DFT results

Task: estimate the PET-OMat-S+D3(BJ) (machine-learned potential) result for BeCu2Br4 [I-42m].
Answer: G_VRH 12.31 GPa, Hill Young's modulus E_H 32.73 GPa, elastic constant C11 42.05 GPa, elastic constant C12 20.93 GPa, elastic constant C13 29.89 GPa and elastic constant C33 46.40 GPa

Q: What does PET-MAD-S 1.6 (machine-learned potential) give for MoNb6Pd [I4/mmm]?
A: The G_VRH is 52.61 GPa, the Hill Young's modulus E_H is 141.1 GPa, the elastic constant C11 is 235.1 GPa, the elastic constant C12 is 130.1 GPa, the elastic constant C13 is 95.97 GPa and the elastic constant C33 is 220.1 GPa.

Task: estimate the GGA-PBEsol result for InSbTeO6 [P312].
Answer: G_VRH 23.67 GPa, Hill Young's modulus E_H 62.27 GPa, elastic constant C11 173.1 GPa, elastic constant C12 92.49 GPa, elastic constant C13 29.28 GPa and elastic constant C33 36.78 GPa

Q: What does SevenNet-0 (machine-learned potential) give for Sr2CaRuS6 [I4/m]?
A: The G_VRH is 15.77 GPa, the Hill Young's modulus E_H is 43.55 GPa, the elastic constant C11 is 88.18 GPa, the elastic constant C12 is 71.59 GPa, the elastic constant C13 is 34.50 GPa and the elastic constant C33 is 95.16 GPa.